crystal  case  method  d(C_ads–Ru_surf), shortest [Å]  longest intra-adsorbate C-H bond length [Å]
CH3 adsorbed on Ru(0001) precovered with 13.8 CH per nm²  1.02 nm² cell  rev-vdW-DF2  2.23  1.10